Simulation summary

Compound & Symmetry & Method & Result \\
\hline
SrMg6In2 & P4/mmm & DFT-r2SCAN & quadrupole coupling size (In) 92.9 MHz; highest NQR line (In) 15.5 MHz \\
Bi$_2$CuPdO$_6$ & P2$_1$/c & r²SCAN+U & quadrupole coupling size (Cu) 81.9 MHz; highest NQR line (Cu) 41.1 MHz \\
CeZnSbN & P4/nmm & DFT-r2SCAN & quadrupole coupling size (Sb) 52.7 MHz; highest NQR line (Sb) 15.8 MHz; field gradient Vzz (N) 0.63 ×10²¹ V/m²; field gradient's asymmetry (N) 0.00; quadrupole coupling size (N) 0.312 MHz; highest NQR line (N) 0.234 MHz \\
BaPtV$_2$O$_8$ & C2/m & DFT-r2SCAN & quadrupole coupling size (V) 0.895 MHz; highest NQR line (V) 0.180 MHz \\
LaGaF & R$\bar{3}$m & DFT-r2SCAN & quadrupole coupling size (Ga) 8.67 MHz; highest NQR line (Ga) 4.33 MHz; field gradient Vzz (F) -0.29 ×10²¹ V/m²; field gradient's asymmetry (F) 0.00 \\
MgBi & C2/m & r²SCAN+rVV10 & quadrupole coupling size (Bi) 518 MHz; highest NQR line (Bi) 79.2 MHz \\
Sr$_2$Sc$_2$Bi$_2$P & I4/mmm & r²SCAN+rVV10 & quadrupole coupling size (Sc) 49.8 MHz; highest NQR line (Sc) 10.6 MHz; field gradient Vzz (Bi) -4.20 ×10²¹ V/m²; field gradient's asymmetry (Bi) 0.00; quadrupole coupling size (Bi) 42.8 MHz; highest NQR line (Bi) 7.14 MHz \\
perovskite potassium copper fluoride & I4/mcm & r²SCAN+U & quadrupole coupling size (Cu) 116 MHz; highest NQR line (Cu) 61.0 MHz \\
PdPt2Cu6 & R-3m & DFT-r2SCAN & quadrupole coupling size (Cu) 12.9 MHz; highest NQR line (Cu) 6.45 MHz \\
Y$_2$NiGa & P2$_1$/m & DFT-r2SCAN & quadrupole coupling size (Ga) 25.2 MHz; highest NQR line (Ga) 12.7 MHz \\
BaNi2Ge & Pmmn & DFT-r2SCAN & quadrupole coupling size (Ni) 19.2 MHz; highest NQR line (Ni) 9.66 MHz; field gradient Vzz (Ge) 7.96 ×10²¹ V/m²; field gradient's asymmetry (Ge) 0.37; quadrupole coupling size (Ge) 37.7 MHz; highest NQR line (Ge) 6.22 MHz \\
KNaPdCl$_6$ & P312 & r²SCAN+rVV10 & quadrupole coupling size (Na) 1.37 MHz; highest NQR line (Na) 0.684 MHz; field gradient Vzz (Cl) 28.1 ×10²¹ V/m²; field gradient's asymmetry (Cl) 0.12; quadrupole coupling size (Cl) 55.4 MHz; highest NQR line (Cl) 27.8 MHz \\
NbMoS$_4$ & Cmm2 & r²SCAN+rVV10 & quadrupole coupling size (Mo) 3.59 MHz; highest NQR line (Mo) 1.08 MHz \\
Sc$_3$Pd$_2$In & P4/mmm & DFT-r2SCAN & quadrupole coupling size (In) 138 MHz; highest NQR line (In) 23.1 MHz \\
LaBiSe$_3$ & P2$_1$/m & r²SCAN+rVV10 & quadrupole coupling size (Bi) 119 MHz; highest NQR line (Bi) 19.9 MHz \\
TiNb$_2$Ge$_2$ & P4/mbm & DFT-r2SCAN & quadrupole coupling size (Nb) 14.9 MHz; highest NQR line (Nb) 2.30 MHz; field gradient Vzz (Ge) 5.62 ×10²¹ V/m²; field gradient's asymmetry (Ge) 0.16; quadrupole coupling size (Ge) 26.6 MHz; highest NQR line (Ge) 4.43 MHz \\
Ti2CrRu & P4/mmm & DFT-r2SCAN & quadrupole coupling size (Cr) 5.78 MHz; highest NQR line (Cr) 2.89 MHz; field gradient Vzz (Ru) -2.61 ×10²¹ V/m²; field gradient's asymmetry (Ru) 0.00; quadrupole coupling size (Ru) 29.0 MHz; highest NQR line (Ru) 8.71 MHz \\
ZrAl$_2$B$_6$ & P6/mmm & DFT-r2SCAN & quadrupole coupling size (Al) 2.71 MHz; highest NQR line (Al) 0.812 MHz; field gradient Vzz (B) 1.00 ×10²¹ V/m²; field gradient's asymmetry (B) 0.82; quadrupole coupling size (B) 0.981 MHz; highest NQR line (B) 0.542 MHz \\
Sc$_5$Ni$_2$Cu & I4/mcm & DFT-r2SCAN & quadrupole coupling size (Cu) 11.4 MHz; highest NQR line (Cu) 5.71 MHz \\
Ba$_4$Zn$_4$Al & P4$_2$/n & DFT-r2SCAN & quadrupole coupling size (Zn) 15.4 MHz; highest NQR line (Zn) 4.63 MHz; field gradient Vzz (Al) 0.92 ×10²¹ V/m²; field gradient's asymmetry (Al) 0.00; quadrupole coupling size (Al) 3.26 MHz; highest NQR line (Al) 0.978 MHz \\
ScPd$_7$Sb$_2$ & I4/mmm & DFT-r2SCAN & quadrupole coupling size (Sb) 97.2 MHz; highest NQR line (Sb) 29.2 MHz \\
C$_{32}$H$_{22}$As$_2$N$_4$O$_2$ & P$\bar{1}$ & r²SCAN+rVV10 & quadrupole coupling size (O) 7.79 MHz; highest NQR line (O) 2.28 MHz \\
Gd$_2$Cu(SeO$_3$)$_4$ & P2$_1$/c & r²SCAN+U & quadrupole coupling size (Cu) 42.8 MHz; highest NQR line (Cu) 21.5 MHz \\
Y6ScZn2 & C2/m & DFT-r2SCAN & quadrupole coupling size (Zn) 2.27 MHz; highest NQR line (Zn) 0.599 MHz \\
Mn$_4$CoZnN$_2$ & P$\bar{6}$m2 & DFT-r2SCAN & quadrupole coupling size (Zn) 16.6 MHz; highest NQR line (Zn) 4.99 MHz; field gradient Vzz (N) -0.96 ×10²¹ V/m²; field gradient's asymmetry (N) 0.25; quadrupole coupling size (N) 0.474 MHz; highest NQR line (N) 0.385 MHz \\
Cs$_2$CaAt$_2$Cl$_2$ & I4/mmm & r²SCAN+rVV10 & quadrupole coupling size (Cl) 8.04 MHz; highest NQR line (Cl) 4.06 MHz \\
Tl$_3$CaMn$_2$Cl$_9$ & P$\bar{3}$m1 & r²SCAN+U+rVV10 & quadrupole coupling size (Mn) 1.42 MHz; highest NQR line (Mn) 0.426 MHz \\
Sc3IrPd2Sn3 & P-62m & DFT-r2SCAN & quadrupole coupling size (Pd) 210 MHz; highest NQR line (Pd) 62.9 MHz; field gradient Vzz (Sn) 10.1 ×10²¹ V/m²; field gradient's asymmetry (Sn) 0.43 \\
NaC$_3$O$_3$N$_3$H$_3$Cl & P6$_3$/mmc & DFT-r2SCAN & quadrupole coupling size (N) 3.26 MHz; highest NQR line (N) 2.87 MHz; field gradient Vzz (H) 2.60 ×10²¹ V/m²; field gradient's asymmetry (H) 0.19; quadrupole coupling size (H) 0.179 MHz; highest NQR line (H) 0.143 MHz \\
Na$_2$Sc$_2$HfSe$_6$ & C2/m & r²SCAN+rVV10 & quadrupole coupling size (Sc) 1.95 MHz; highest NQR line (Sc) 0.378 MHz; field gradient Vzz (Hf) -2.84 ×10²¹ V/m²; field gradient's asymmetry (Hf) 0.63; quadrupole coupling size (Hf) 231 MHz; highest NQR line (Hf) 47.5 MHz \\
NaSbP2S6 & P21/c & DFT-r2SCAN & quadrupole coupling size (Sb) 148 MHz; highest NQR line (Sb) 44.3 MHz \\
KGe$_2$N$_3$ & Cmc2$_1$ & DFT-r2SCAN & quadrupole coupling size (Ge) 36.5 MHz; highest NQR line (Ge) 6.05 MHz \\